At the r2SCAN on HSE06 geometries level, a substitutional In impurity neighboring a substitutional Sn impurity in diamond cubic Si (Fd3̄m) (charge 0, spin 1/2, about C3v symmetry, nucleus: Si with 4 Si at 2.34 to 2.36 Å, 6.14 Å from the atom with the most spin, mean of 3 alike) shows a net spin on the atom (in its Voronoi cell) of 0.026 electrons.